Calculations on SnTi2SiO8 [Pmmm, orthorhombic] (at a pressure of 4 GPa) with SevenNet-0 (machine-learned potential) yield a volume of 10.4 Å³ per atom.

Calculations on NiCoSi2 [P21, monoclinic] with PET-OMAD-S (machine-learned potential) yield a volume of 10.8 Å³ per atom.